Simulation summary

trigonal SrYPt2P2 (space group P-3m1), (11-20) facet, film 4.1 angstroms in thickness
functional: r2SCAN+SOC
remark: doubtful: it includes the strain energy of another functional's geometry
surface energy: 1.27 J/m²

LuBiO4 (space group C2/c), neutral Lu vacancy, 24-atom cell
functional: LDA
calculated gap between filled and empty levels: 0.000 eV

Rb2NaRhBr6, (10-10) film, about 13 Å thick (on the ordered crystal's own axes), with Tl for the outermost Rb
functional: HSE
calculated band gap: 2.88 eV

tetragonal CaRh2GaSi (space group P4/nmm)
functional: r²SCAN
formation energy: -0.93 eV per atom

monoclinic PtPdNi2Si3Ge (space group Pm)
functional: LAK
remark: doubtful: it includes the strain energy of another functional's geometry
formation energy: -0.34 eV per atom

cubic Rh6Al2B (space group Fm-3m), (111) facet, film 9.0 angstroms in thickness
functional: HSE
remark: doubtful
density of states within about 0.2 eV of the Fermi level: 0.392 states/eV per atom

orthorhombic CsHg2InSe4 (space group I222), (100) facet, film 13.7 angstroms in thickness
functional: HSE
mean distance to the nearest neighbour: 2.631 Å
distance between the film's outermost nuclei: 13.71 Å
shortest distance between two atoms: 2.436 Å

TaS2H (space group R3m)
functional: LDA
lowest optical phonon at the zone centre (negative if imaginary): 265.3 cm⁻¹

orthorhombic La3InGe (space group Fmmm), (110) facet, film 11.6 angstroms in thickness
functional: HSE
calculated band gap: 0.00 eV

Na2CdSiSe4 (space group I-42m), (001) surface, 9.9 Å film
functional: HISS
remark: doubtful: it includes the strain energy of another functional's geometry
surface energy: 0.78 J/m²

rock salt InP, tungsten-on-indium substitution (W_In), W doping level: 25%
functional: WC
density of states within about 0.4 eV of the Fermi level: 0.587 states/eV per atom

tetragonal ScPd5In4 (space group P4/mmm), neutral palladium monovacancy (V_Pd) (site 1 of 3), cell size N_atoms = 40
functional: GGA-PBEsol
density of states within about 0.4 eV of the Fermi level: 0.398 states/eV per atom

orthorhombic MnCo2 (space group Cmcm), (001) facet, film 5.8 angstroms in thickness
functional: r²SCAN
density of states within about 0.2 eV of the Fermi level: 0.671 states/eV per atom
spin polarisation near the Fermi level: -54.36 %
largest spin moment on one atom: 3.641 μB

Mo2Rh2Pt5 (space group C2/m), (100) surface, 8.2 Å film
functional: HSE
work function: 4.95 eV

alpha-NiMoO4, zinc-on-nickel substitution (Zn_Ni) (site 2 of 2), 1 of 4 replaced
functional: r²SCAN
net spin moment of the cell: 5.998 μB
largest spin moment on one atom: 1.653 μB

SrReO3 (space group C2/m)
functional: r²SCAN
lattice constant a: 12.71 Å
lattice constant b: 5.759 Å
lattice constant c: 4.300 Å
density: 6.984 g/cm³
mean distance to the nearest neighbour: 2.019 Å
β of the conventional cell: 103.4 °